Computed values

crystal	symmetry	theory	ΔHf [eV per atom]	measured
Mn9Al	R-3m	r²SCAN	-0.07	-
orthorhombic TaCoNiTe2	Pnma	r2SCAN+rVV10	-0.32	-
rhombohedral PtCaO3	R-3	r²SCAN	-1.72	-
monoclinic Ti5ScN3	P2/m	r²SCAN	-1.41	-
orthorhombic V2TiLiN4	Cmmm	GGA-PBEsol	-1.28	-
tetragonal ordered Hg0.5Cd0.5S	I-42d	r2SCAN+rVV10	-0.49	-
Ti2TaNbC4	I-4m2	r²SCAN	-0.88	-
Ca5InGe9O24	Cm	HSE	-2.09	-
rhombohedral Bi3YO6	R3	SCAN	-1.79	-
monoclinic MgSrB2O5	C2/c	r²SCAN	-2.94	-
ZrNi4As2	P42/mnm	DFT-LDA	-0.64	-
orthorhombic CuSi2N3	Cmc2_1	r2SCAN+rVV10	-0.92	-
HfGe	Fm-3m	r²SCAN	-0.69	-
orthorhombic InPd4Mn	Cmcm	r²SCAN	-0.49	-
SiC	P63mc	HSE06+D3	-0.35	SiC (cubic, beta, F-43m): formation enthalpy -65.3 kJ/mol (298.15 K)
tetragonal Mg12O11	P4/mmm	r²SCAN	-2.79	-